First-principles data

| Crystal | Symmetry | Functional | Result | measured |
|---|---|---|---|---|
| Na₂Gd₆C₃F₈ | P3̄m1 | DFT-PBE | mass density 6.47 g/cm3; energy relative to competing phases 23 meV per atom; E_coh 5.40 eV/atom | - |
| MgZnSi₂P₄ | Pc | DFT-r2SCAN | mass density 2.81 g/cm3; energy relative to competing phases 16 meV per atom; E_coh 3.71 eV/atom | - |
| RhPS | R3 | DFT-PBE | mass density 6.00 g/cm3; E_coh 4.84 eV/atom | RhPS (pyrite type): density 6.14 g/cm³ (298 K, X-ray density) |
| Cs₂HfBr₆ | P3̄m1 | r²SCAN+rVV10 | mass density 4.97 g/cm3; energy relative to competing phases 17 meV per atom; E_coh 3.81 eV/atom | - |
| Ba₃Fe₂O₇ | I4/mmm | r²SCAN+U | mass density 6.30 g/cm3; energy relative to competing phases 19 meV per atom; density of states at the Fermi level 0.18 per eV per atom | - |
| AuIrF8 | P21 | DFT-PBE | mass density 4.41 g/cm3; energy relative to competing phases 11 meV per atom; E_coh 3.28 eV/atom; density of states at the Fermi level 0.72 per eV per atom | - |
| PaRhP | P3̄m1 | DFT-r2SCAN | mass density 10.99 g/cm3; energy relative to competing phases 40 meV per atom; E_coh 6.33 eV/atom; density of states at the Fermi level 0.74 per eV per atom | - |
| HfZrOs₄ | P3̄m1 | DFT-r2SCAN | mass density 17.16 g/cm3; energy relative to competing phases 43 meV per atom; E_coh 7.85 eV/atom; density of states at the Fermi level 0.82 per eV per atom | - |
| BiVO₄ | Ama2 | DFT-PBE | mass density 5.82 g/cm3; energy relative to competing phases 83 meV per atom; E_coh 5.30 eV/atom | BiVO4 (pucherite, Pbcn): density 6.57 g/cm³ |
| rock-salt VC | - | DFT-r2SCAN | mass density 5.87 g/cm3; energy relative to competing phases 72 meV per atom; E_coh 6.68 eV/atom; density of states at the Fermi level 0.54 per eV per atom | density 5.77 g/cm³ (face-centred cubic), cohesive energy 7.315 eV per atom (NaCl type) |
| CsTlF₃ | Fm3̄m | DFT-r2SCAN | mass density 5.96 g/cm3; energy relative to competing phases -2 meV per atom; E_coh 3.52 eV/atom | - |
| KTcP | P4/nmm | r²SCAN+rVV10 | mass density 3.46 g/cm3; E_coh 4.17 eV/atom; density of states at the Fermi level 0.672 per eV per atom | - |
| KScO₂ | R3̄m | DFT-PBE | mass density 3.44 g/cm3; energy relative to competing phases -150 meV per atom; E_coh 5.56 eV/atom | density 3.46 g/cm³ (α-NaFeO2 type, powder) |
| B2 HfRh | - | DFT-r2SCAN | mass density 13.56 g/cm3; E_coh 6.78 eV/atom; density of states at the Fermi level 0.864 per eV per atom | - |
| Cd₃MnSe₄ | Pmn2₁ | DFT-r2SCAN | mass density 5.26 g/cm3; energy relative to competing phases 5 meV per atom; E_coh 2.87 eV/atom | - |
| Ni2FeSbO6 | R3 | r²SCAN+U | mass density 6.20 g/cm3; energy relative to competing phases 21 meV per atom | - |
| ScW₈N | P4/nmm | DFT-r2SCAN | mass density 16.84 g/cm3; energy relative to competing phases 85 meV per atom; E_coh 7.61 eV/atom; density of states at the Fermi level 0.39 per eV per atom | - |
| Bi₆Mg₃Te₂Br₈ | P1̄ | DFT-r2SCAN | mass density 5.96 g/cm3; energy relative to competing phases 55 meV per atom; E_coh 2.72 eV/atom | - |
| MgAl₂S₄ | Pmn2₁ | r²SCAN+rVV10 | mass density 2.26 g/cm3; energy relative to competing phases 34 meV per atom; E_coh 4.47 eV/atom | - |
| CaIr₄Ga₂ | P4₂/mnm | DFT-r2SCAN | mass density 13.62 g/cm3; E_coh 5.62 eV/atom; density of states at the Fermi level 0.91 per eV per atom | - |
| BrCl7O2 | P1 | rev-vdW-DF2 | mass density 2.32 g/cm3 | - |
| Mg₃UN₄ | I4/mmm | DFT-r2SCAN | mass density 6.67 g/cm3; energy relative to competing phases -153 meV per atom; E_coh 5.03 eV/atom | - |
| Ac2NCl3 | Ibam | r²SCAN+rVV10 | mass density 6.02 g/cm3; energy relative to competing phases -112 meV per atom; E_coh 5.33 eV/atom | - |
| Ti2Rh | I4/mmm | DFT-r2SCAN | mass density 7.23 g/cm3; E_coh 5.60 eV/atom; density of states at the Fermi level 0.40 per eV per atom | Ti2Rh (phase not stated): density 6.76 g/cm³ |
| NaPt4Si4 | I422 | DFT-r2SCAN | mass density 9.57 g/cm3; energy relative to competing phases -58 meV per atom; E_coh 5.46 eV/atom; density of states at the Fermi level 0.13 per eV per atom | - |
| Li₂Ti₂O₅ | Ccc2 | DFT-PBE | mass density 2.46 g/cm3; energy relative to competing phases 25 meV per atom; E_coh 6.03 eV/atom | Li2Ti2O5 (cubic): density 3.5 g/cm³ |
| Sr₃CrN₃ | P6₃/m | DFT-r2SCAN | mass density 4.33 g/cm3; energy relative to competing phases -44 meV per atom; E_coh 4.30 eV/atom; density of states at the Fermi level 0.12 per eV per atom | - |
| LiHfPtZn | F4̄3m | DFT-r2SCAN | mass density 11.90 g/cm3; energy relative to competing phases 69 meV per atom; E_coh 4.42 eV/atom; density of states at the Fermi level 0.93 per eV per atom | - |
| V(OH)₂ | P3̄m1 | DFT-r2SCAN | mass density 3.42 g/cm3; energy relative to competing phases 134 meV per atom; E_coh 4.53 eV/atom | - |
| CsTlSr2Cl6 | I4/mmm | DFT-r2SCAN | mass density 4.06 g/cm3; E_coh 3.73 eV/atom | - |
| HfReC₂ | P6₃/mmc | DFT-PBE | mass density 14.46 g/cm3; energy relative to competing phases 303 meV per atom; E_coh 7.65 eV/atom; density of states at the Fermi level 0.78 per eV per atom | - |
| stetindite (CeSiO₄) | - | r²SCAN+U | mass density 5.06 g/cm3; energy relative to competing phases 18 meV per atom | - |